Computed values

r²SCAN ΔSCF on r²SCAN+rVV10 geometries gives a surface Co atom (bonded to 9 Co, and to S of the adsorbate; 0.1 Å above the adsorbate-free surface's top heavy atom) beside intact adsorbed thiophene on bare Co(0001) (coverage 1.19 per nm²) (remark: its lab check passed, but had no case like this; its calibration, in a metal, may not carry over; at best metastable, as a reacted form is lower; about the mean of a spin-split line) a core-level Co 2p3/2 binding energy (from the Fermi level, calibrated to one measured line) of 778.30 eV.